ZnCuIr4Sn4 (C2/m) / optPBE-vdW / ΔE_f -0.1 eV/atom
Cd3TiRh4 (No. 123) / r²SCAN / ΔE_f -0.4 eV/atom
TiPd3Au2 (No. 65) / r²SCAN / ΔE_f -0.5 eV/atom
ordered Ni2Sn0.5Si0.5O4 (No. 216) / LDA (remark: doubtful: it includes the strain energy of another functional's geometry) / ΔE_f -1.4 eV/atom
Ba2SrNBi (P4/mmm) / optPBE-vdW / ΔE_f -0.9 eV/atom
NiAl4Sn (No. 123) / LAK / ΔE_f -0.1 eV/atom
LaIrGa3 (I4mm) / r²SCAN / ΔE_f -0.7 eV/atom
BaSrAuAs (F-43m) / r²SCAN+rVV10 / ΔE_f -1.1 eV/atom
Ta4Nb3 (No. 191) / BLYP (remark: doubtful: it includes the strain energy of another functional's geometry) / ΔE_f 0.2 eV/atom
BeAuVO4 (I-4) / LDA / ΔE_f -2.0 eV/atom
V3S3SeTe2 (No. 8) / r²SCAN+D3(BJ) / ΔE_f -0.8 eV/atom
W3Mo6MnCr2 (No. 44) / optPBE-vdW / ΔE_f 0.1 eV/atom
GdIr2Ga2 (No. 139) / GGA-PBEsol / ΔE_f -0.7 eV/atom
ScCuAu3Sn (No. 160) / PET-MAD-S 1.6 (machine-learned potential) / ΔE_f -0.3 eV/atom
Li2RuZnC6N6 (No. 225) / rSCAN (remark: doubtful: it includes the strain energy of another functional's geometry) / ΔE_f 0.0 eV/atom
ordered LiMg0.5Hg0.5As (No. 115) / SCAN (remark: doubtful: it includes the strain energy of another functional's geometry) / ΔE_f -0.6 eV/atom